Calculated properties

LAK with a full core hole on r2SCAN geometries gives an O atom (of a hydroxyl; neighbours In at 2.19 Å (which has 6 O), In at 2.22 Å (6 O), In at 2.25 Å (6 O); H at 1.012 Å; 1.01 Å from the defect) at interstitial H (charge +1; as a hydroxyl; nearest metals In at 2.6 Å, In at 2.7 Å, In at 2.8 Å, In at 2.9 Å and In at 3.0 Å) in a-InZnO (In:Zn = 2:1) (broadened by 1 eV, energy scale aligned to the experimental peak of ZnO) (remark: such values missed their lab check; a learned potential made the glass) an onset of the O K-edge absorption (where the cross-section reaches 0.25 Mb) of 533.34 eV, a centroid of the O K-edge absorption (over 528 to 548 eV) of 539.64 eV, a peak energy of the O K-edge absorption (1st of 2 peaks) of 535.4 eV and a peak energy of the O K-edge absorption (2nd of 2 peaks) of 539.0 eV.

G0W0@ωB97X-D3(BJ)//ωB97X-D3(BJ) predicts that gaseous Mo(CO)3(PMe3) (name: tricarbonyl(trimethylphosphine)molybdenum) (remark: not checked against measurements) has a binding energy of occupied level 1 (counted from the highest, with levels of like energy grouped) of 7.3 eV, a binding energy of occupied level 2 (counted from the highest, with levels of like energy grouped) of 7.4 eV, a binding energy of occupied level 3 (counted from the highest, with levels of like energy grouped) of 10.0 eV, a binding energy of occupied level 4 (counted from the highest, with levels of like energy grouped) of 12.4 eV, a binding energy of occupied level 5 (counted from the highest, with levels of like energy grouped) of 13.5 eV and a binding energy of occupied level 6 (counted from the highest, with levels of like energy grouped) of 14.0 eV.

PBE0-D3(BJ)//ωB97X-D3(BJ) gives the gas-phase dissociative electron attachment e⁻ + MnCp(CO)2(NH3) → Mn(CO)2(NH3)⁻ + Cp (remark: not checked against measurements; the double hybrid and the other functionals disagree; a ground state's spin is unsure) a thermochemical threshold energy at 0 K of 3.12 eV.

r2SCAN-D4/SMD//B3LYP-D4 predicts that the aqueous cleavage of the Si-O bond of SiF3-OSiF3 (a cluster model of SiO2) by H3PO4 (3 further explicit waters, etchant at 1 mol/L, an alternative to the lowest path found, associative path) (remark: this method missed its lab check) has a Gibbs energy barrier at 25 °C (largest rise from the reactants or any minimum reached first) of 42.7 kJ/mol.

optB88-vdW//rev-vdW-DF2 gives Al(hfac)(CH3)2 adsorbed on Al/Cu-terminated θ-CuAl2(101) (hfac: hexafluoroacetylacetonate) (remark: the same calculation in rev-vdW-DF2 missed its lab check; some starts fell apart, so it may be short-lived) an adsorption energy (negative if bound) of -1.98 eV and a formation energy (against Al(s), CH4(g), H2O(g), HF(g) and H2(g)) of 6.68 eV.

TASK on r2SCAN geometries gives H-doped cubic SrTiO3 (Pm-3m) with 2.08% of the O sites substituted (1.0×10²¹ cm⁻³) (neutral dopants in a periodic supercell, undoped r2SCAN lattice parameters, without SOC) (remark: the same calculation in HSE06 missed its lab check) a Fermi level above the valence band edge of 3.004 eV, an optical effective mass of the electrons of 0.799 m_e and a unscreened plasma energy of 1.35 eV.

optB88-vdW//rev-vdW-DF2 gives Al(CH3)/Ir(100) (surface cell area 1.19 nm²) (remark: not checked against measurements) a mean formation energy per adsorbate (0.8 per nm², against Al(s), CH4(g) and H2(g)) of -2.32 eV, a mean formation energy per adsorbate (6.7 per nm², against Al(s), CH4(g) and H2(g)) of -2.49 eV, a mean formation energy per adsorbate (8.4 per nm², against Al(s), CH4(g) and H2(g)) of -2.22 eV, a mean formation energy per adsorbate (9.2 per nm², against Al(s), CH4(g) and H2(g)) of -2.04 eV and a mean formation energy per adsorbate (10.1 per nm², against Al(s), CH4(g) and H2(g)) of -1.90 eV.

r²SCAN predicts that interstitial O at the Si-terminated CoSi2(111) ∥ N-terminated WC-prototype TaN(0001) coincidence interface (most stable interstitial site that displaces no host atom, one solute atom per 0.86 nm², matched at 7:12 surface cells, rotated by 10.9°, TaN strained by -2.2% and -2.2%) (remark: not checked against measurements; an idealized interface, with no sites tried inside the TaN; a lower structure may exist; the clean interface may be only metastable) has a segregation energy from an interstitial site in bulk CoSi2 (negative if bound) of -1.36 eV.

r2SCAN + one-dimensional multiphonon theory with HSE06 coupling gives C on Si's site next to interstitial N in diamond cubic Si (space group Fd-3m) (net spin 1 μB at charge 0 and 0 μB at charge -1) (remark: such values missed their lab check badly, and real capture can be far faster) a direct multiphonon capture cross-section at 300 K (electron capture at charge 0) of 1.2e-14 cm².

r2SCAN+rVV10 gives a surface Zn atom (bonded to 4 O; 2.6 Å below the adsorbate-free surface's top heavy atom) beside the adsorbed product of the step O-Si(OEt)3* + H2O → O-Si(OH)(OEt)2* + EtOH (earlier: Si(OEt)4 binds at O-H and loses OEt as EtOH) on amorphous InGaZnO4 with 6.9 OH per nm² (coverage 0.86 per nm²) (remark: one small patch, and a learned potential made the glass; the surface is metastable, as it has a lower form; the product may have lower forms) a shortest bond length Zn-O of 1.89 Å and a longest bond length Zn-O of 2.05 Å.

optB88-vdW on rev-vdW-DF2 geometries predicts that an ordered monolayer of the thiol C6HF5S (R-SH → RS* + H*, R = pentafluorophenyl, H* on a surface anion) on bare rutile TiO2(110) (grafting density 2.61 molecules/nm², 1 per simulation cell) (remark: not checked against measurements; sensitive to the slab's thickness) has a reaction energy per molecule (from the uncoated surface and the gas, negative if favourable) of -1.31 eV.

r2SCAN+rVV10//rev-vdW-DF2 gives the reaction Ti(CH3)2Cp2* → Ti(CH2)(CH3)Cp2* + H* on Si-terminated C54-TiSi2(111) precovered with 2.8 (Cp) per nm² (surface cell area 1.82 nm²) (remark: the same calculation in rev-vdW-DF2 missed its lab check on clean surfaces' barriers; the layer rearranges into a higher form than its reference, and a lower one may exist) an activation barrier from the adsorbed reactant of 1.11 eV and an energy of the transition state less that on the clean surface, both relative to the gas of 0.49 eV.

BEEF-vdW on rev-vdW-DF2 geometries gives an ordered monolayer of the thiol C4H10S (R-SH → RS* + H*, R = butyl, H* on a surface anion) on bare m-ZrO2(-111) surface (grafting density 4.51 molecules/nm², 2 per simulation cell) (remark: this kind of calculation missed its lab check; such changes were mostly too negative; protons moved, so the layer isn't quite the equation's product) a change in work function on coating (the step in the vacuum level, with no band bending) of -1.32 eV.

r²SCAN gives oxygen vacancy with incorporated fluorine near the interface between amorphous Hf0.5Zr0.5O2 and the amorphous SiO2 beneath it (depth in a-Hf0.5Zr0.5O2 = 0.3 Å, relative to interface 1) (remark: one site in one model; includes a wider rearrangement of the stack; its depth differs with its charge; the same calculation in HSE06 missed its lab check) a transition level above valence band of amorphous Hf0.5Zr0.5O2 (+1/-1) of 3.20 eV.

DD-r2SCAN gives the silver interstitial in alpha-Al2O3 (space group R-3c, #167) (total spin moment of 0 μB in the +1 charge state and 1 μB in the 0 charge state) (remark: the same atoms are lower as another defect; one charge is never the lowest (negative U); such values missed their lab check) a relaxation energy (charge +1, from the geometry of charge 0) of 1.68 eV, a Huang Rhys factor (charge +1, from the geometry of charge 0) of 53, an effective phonon energy (charge +1, along the +1/0 configuration coordinate) of 26 meV, an effective phonon energy (charge 0, along the +1/0 configuration coordinate) of 34 meV and an emission width at 0 K (hole capture at charge 0) of 0.62 eV.

HSE06 predicts that the calcium interstitial in zinc-blende GaP (in the lowest-lying minimum on its diffusion path) (remark: not checked against measurements) has a relaxation volume (charge +2, Fermi level at the valence band top) of 26.6 Å³ and a relaxation volume (charge +2, Fermi level at the conduction band bottom) of 20.2 Å³.